Calculated properties

HSE06 hybrid DFT run on SnPtIrSc in I-4m2, no. 119 finished: DOS within ~0.2 eV of E_F = 0.084 states/eV per atom
rVV10 run on Ga2CrTe4 in P-3m1, no. 164 finished: DOS within ~0.2 eV of E_F = 0.406 states/eV per atom, DOS spin polarization near E_F = 38.16 %, VRH shear modulus G = 13.76 GPa, Young's modulus E in the Hill approximation = 36.30 GPa, elastic stiffness c11 = 59.81 GPa, elastic stiffness c12 = 24.74 GPa
r2SCAN meta-GGA run on TiW6 in R-3m finished: DOS within ~0.2 eV of E_F = 0.389 states/eV per atom
TM run on Au3MgB in Amm2, no. 38, on the lattice of MgRh3B finished: DOS within ~0.2 eV of E_F = 0.455 states/eV per atom
LAK run on SnPdSc in P63mc, no. 186 (remark: doubtful) finished: DOS within ~0.2 eV of E_F = 0.717 states/eV per atom
WC run on Bi2Rb in Fd-3m, no. 227, on the lattice of CsBi2 (remark: doubtful) finished: DOS within ~0.2 eV of E_F = 0.689 states/eV per atom
r2SCAN meta-GGA run on Nb5Mo3 in P4/mmm, at 1.5 GPa finished: DOS within ~0.2 eV of E_F = 0.751 states/eV per atom
SOGGA run on Sn2AgIn2 in P-3m1, no. 164 finished: DOS within ~0.2 eV of E_F = 0.389 states/eV per atom